First-principles data

crystal	symmetry	method	result
YBiCr₂O₈	F222, orthorhombic	r2SCAN+U	occupation n_4d per Y atom 1.1; barycentre of the filled part of the Y 4d band referenced to the valence band edge E_v -4.82 eV; occupation n_6s per Bi atom 1.8; barycentre of the filled part of the Bi 6s band referenced to the valence band edge E_v -9.18 eV; occupation n_6p per Bi atom 1.1; barycentre of the filled part of the Bi 6p band referenced to the valence band edge E_v -5.87 eV
Sr2Ag4InAl3	P-4m2	DFT (r2SCAN)	occupation n_3p per Al atom 2.6; aluminum 3p band centre (filled states only, Fermi level at zero) -2.27 eV